Computed values

Task: estimate the PBEsol+U+V (U and V by linear response) result for rhombohedral NiCoF<sub>6</sub> (space group R-3) (element: Co).
Answer: PBEsol+U+V band gap 2.40 eV